DFT results

| formula | case | functional | remark | result |
|---|---|---|---|---|
| clean p(2×2)-reconstructed Ge(100) surface with asymmetric (buckled) dimers after uptake of 3.1 Cl atoms/nm² | removal of one surface atom as GeCl2(g), lateral cell area of 1.28 nm² | RPBE//r2SCAN+rVV10 | not checked against measurements; an upper bound | ΔE_removal at the most favorable site found, with any ligands drawn from the surface 2.06 eV |
| S substituting for Sc at the Σ11 (113)[1-10] symmetric tilt grain boundary in L12 Al3Sc | 0.9 solutes per nm² of boundary | LAK + Landauer transport | the same calculation in r2SCAN missed its lab check on pure metals' clean boundaries; may not be converged | solute-induced increase in specific grain boundary resistance 0.050 fΩ m²; specific resistance (resistance × area) 1.82 fΩ m²; mean reflection coefficient for electrons 51.0 %; Landauer conductance per unit area 0.2796 ×10¹⁵ S/m² |
| Si(nPr)Cl3 adsorbed on bare monoclinic WO3(001) | coverage 0.92 per nm², reacted: split into SiC3H7Cl2 (on O and W) and Cl (on W), 1 Si-Cl bond opened | HSE06-D3//r2SCAN+rVV10 | not checked against measurements; other products may be lower | adsorption energy with surface reaction, referenced to the gas-phase molecule (exothermic negative) -1.10 eV |
| gas-phase dissociative ionization e⁻ + HfEtCl2 → HfCl2⁺ + C2H5 + 2 e⁻ | - | ωB97M-V//ωB97X-D3(BJ) | not checked against measurements | thermodynamic threshold (T = 0 K) 10.45 eV |
| amorphous indium gallium zinc oxide with an atomic ratio of In:Ga:Zn = 1:4:1 | hydroxyl's O at interstitial H (charge +1) | r2SCAN ΔSCF | a learned potential made the glass; some sites include a lasting rearrangement of the glass | 1σ of the O 1s CLS (N = 8 sites) 0.41 eV |
| the gas-phase dissociative ionization e⁻ + AlMe2(OtBu) → AlMe(OtBu) + CH3⁺ + 2 e⁻ | - | r2SCAN-D4//ωB97X-D3(BJ) | not checked against measurements | thermodynamic threshold (T = 0 K) 13.38 eV |
| m-hafnium oxide | rhodium dopant on a hafnium site, lowest-energy configuration for each charge state | DFT (r2SCAN) | the spin is unsure; the supercell may bias an open shell's anisotropy; not checked against measurements | sensitivity of the defect formation energy to biaxial tensile strain in the (001) plane, charge state +1, electron chemical potential at the VBM 119 meV/%; formation energy change per unit tensile strain under [100] uniaxial stress, q = +1, EF at the valence band maximum 44 meV/% |
| gaseous (2,4-dimethylpentadienyl)(ethylcyclopentadienyl)ruthenium (Ru(EtCp)(dmpd)) | C atom (bonded to 2 H and 2 C), isolated gas-phase molecule | r2SCAN ΔSCF on r2SCAN+rVV10 geometries | its lab check passed, but lacked some of these elements | C 1s ionization potential (IP, relative to vacuum, aligned to one experimental line) 290.51 eV; C 1s BE shift from C with 4 bonded H neighbors in CH₄ vapor -0.33 eV; initial-state C 1s chemical shift referenced to C bonded to 4 H atoms in the free CH₄ molecule 0.74 eV; final-state relaxation contribution to the C 1s chemical shift from carbon bonded to 4 hydrogen atoms in the free CH₄ molecule -1.07 eV |